Calculations on the Fe-Hf pair (Fe<sub>Ga</sub>–Hf<sub>Ga</sub>) in β-Ga<sub>2</sub>O<sub>3</sub> (most stable geometry for each charge state) with r²SCAN (remark: the supercell may bias an open shell's anisotropy; not checked against measurements) yield a slope of the defect formation energy versus biaxial strain in the (001) plane (tensile positive) for charge state 0 of -159 meV/% and a dE_f/dε (uniaxial stress ∥ [100], tensile ε > 0, q = 0) of -39 meV/%.

Calculations on the Hf-Mg pair (Hf<sub>Si</sub>–Mg<sub>Si</sub>) in beta-Si<sub>3</sub>N<sub>4</sub> (most stable geometry for each charge state) with HSE (remark: the supercell may bias an open shell's anisotropy; not checked against measurements) yield a dΔE_f/dε for (001) in-plane biaxial strain (positive in tension), q = -1, ε<sub>F</sub> = 0 at the VBM of -423 meV/%, a strain derivative of the defect formation energy for uniaxial stress along [100] (tensile strain positive), charge state -1, E<sub>F</sub> at the VBM, minimum over defect orientations of -278 meV/% and a max. dE_f/dε over orientations (uniaxial stress ∥ [100], tensile ε > 0, q = -1, E<sub>F</sub> = E<sub>VBM</sub>) of -3 meV/%.

With r²SCAN, we obtain for the C-F pair (C<sub>O</sub>–F<sub>O</sub>) in alpha-Al<sub>2</sub>O<sub>3</sub> (No. 167) (most stable geometry for each charge state) (remark: the spin is unsure; the supercell may bias an open shell's anisotropy; not checked against measurements) a dΔE_f/dε for (001) in-plane biaxial strain (positive in tension), q = +1, ε<sub>F</sub> = 0 at the VBM of -57 meV/%, a strain derivative of the defect formation energy for uniaxial stress along [100] (tensile strain positive), charge state +1, E<sub>F</sub> at the VBM, minimum over defect orientations of -23 meV/% and a max. dE_f/dε over orientations (uniaxial stress ∥ [100], tensile ε > 0, q = +1, E<sub>F</sub> = E<sub>VBM</sub>) of -17 meV/%.

Calculations on Ir substituting for Sn in rutile SnO<sub>2</sub> (most stable geometry for each charge state) with DD-r²SCAN (remark: the supercell may bias an open shell's anisotropy; not checked against measurements) yield a slope of the defect formation energy versus biaxial strain in the (001) plane (tensile positive) for charge state 0 of 87 meV/% and a dE_f/dε (uniaxial stress ∥ [100], tensile ε > 0, q = 0) of 17 meV/%.

With DD-r²SCAN, we obtain for the Al-N pair (Al<sub>Si</sub>–N<sub>O</sub>) in sinoite (Si<sub>2</sub>N<sub>2</sub>O) (most stable geometry for each charge state) (remark: the supercell may bias an open shell's anisotropy; not checked against measurements) a slope of the defect formation energy versus biaxial strain in the (001) plane (tensile positive) for charge state 0 of -165 meV/% and a dE_f/dε (uniaxial stress ∥ [100], tensile ε > 0, q = 0) of -54 meV/%.

Calculations on the C-Li pair (C<sub>Si</sub>–Li<sub>i</sub>) in α-quartz SiO<sub>2</sub> (No. 154) (most stable geometry for each charge state) with DD-r²SCAN (remark: the supercell may bias an open shell's anisotropy; not checked against measurements) yield a slope of the defect formation energy versus biaxial strain in the (001) plane (tensile positive) for charge state 0 of -29 meV/%, a lowest slope of formation energy vs. tensile strain among defect orientations, uniaxial stress along [100], charge 0 of -47 meV/% and a dE_f/dε for uniaxial stress ∥ [100] (ε > 0 in tension, q = 0, max. over orientations) of 13 meV/%.

With DD-r²SCAN, we obtain for the Ca-Zr pair (Ca<sub>Y</sub>–Zr<sub>Y</sub>) in cubic Y<sub>2</sub>O<sub>3</sub> (most stable geometry for each charge state) (remark: the supercell may bias an open shell's anisotropy; not checked against measurements) a lowest (most negative or least positive) strain derivative of the formation energy among defect orientations, (001) biaxial tension, charge state +1, Fermi level at the valence band maximum of 25 meV/%, a biaxial strain coefficient of the defect formation energy ((001) plane, tensile positive), highest value over all orientations, charge state +1, Fermi energy at the valence-band edge of 49 meV/%, a strain derivative of the defect formation energy for uniaxial stress along [110] (tensile strain positive), charge state +1, E<sub>F</sub> at the VBM, minimum over defect orientations of -5 meV/% and a max. dE_f/dε over orientations (uniaxial stress ∥ [110], tensile ε > 0, q = +1, E<sub>F</sub> = E<sub>VBM</sub>) of 44 meV/%.

With DD-r²SCAN, we obtain for the Sc-Ta pair (Sc<sub>Hf</sub>–Ta<sub>Hf</sub>) in ferroelectric orthorhombic HfO<sub>2</sub> (most stable geometry for each charge state) (remark: the supercell may bias an open shell's anisotropy; not checked against measurements) a dΔE_f/dε for (001) in-plane biaxial strain (positive in tension), q = -1, ε<sub>F</sub> = 0 at the VBM of 24 meV/% and a ∂E<sub>form</sub>/∂ε for [100] uniaxial loading with free lateral relaxation, tensile strain positive, charge -1, Fermi energy at the VBM of 40 meV/%.

With DD-r²SCAN, we obtain for Ag on In's site in bixbyite In2O3 (Ia-3) (in its lowest form at each charge) (remark: the supercell may bias an open shell's anisotropy; not checked against measurements) a lowest (most negative or least positive) strain derivative of the formation energy among defect orientations, (001) biaxial tension, charge state -1, Fermi level at the valence band maximum of -63 meV/%, a biaxial strain coefficient of the defect formation energy ((001) plane, tensile positive), highest value over all orientations, charge state -1, Fermi energy at the valence-band edge of -24 meV/%, a strain derivative of the defect formation energy for uniaxial stress along [110] (tensile strain positive), charge state -1, E<sub>F</sub> at the VBM, minimum over defect orientations of -29 meV/% and a max. dE_f/dε over orientations (uniaxial stress ∥ [110], tensile ε > 0, q = -1, E<sub>F</sub> = E<sub>VBM</sub>) of 13 meV/%.

Calculations on Ca on La's site next to interstitial H in rhombohedral LaAlO3 (R-3c) (in its lowest form at each charge) with HSE (remark: rough, as the host's stress is far from linear; the supercell may bias an open shell's anisotropy; not checked against measurements) yield a dΔE_f/dε for (001) in-plane biaxial strain (positive in tension), q = +1, ε<sub>F</sub> = 0 at the VBM of -53 meV/%, a strain derivative of the defect formation energy for uniaxial stress along [100] (tensile strain positive), charge state +1, E<sub>F</sub> at the VBM, minimum over defect orientations of -57 meV/% and a max. dE_f/dε over orientations (uniaxial stress ∥ [100], tensile ε > 0, q = +1, E<sub>F</sub> = E<sub>VBM</sub>) of 23 meV/%.